Task: estimate the RPBE result for a single Ga adatom on Ni(111).
Answer: minimum adatom–Ni distance at the TS of the lowest-barrier hop 2.38 Å, adatom z coordinate at the saddle point of the easiest hop, with the clean surface's topmost atom at z = 0 1.98 Å, Bader charge at the saddle point of the lowest-barrier hop 0.33 e and magnitude of the adatom's Hirshfeld magnetic moment (spin only) at the easiest hop's transition state 0.12 μB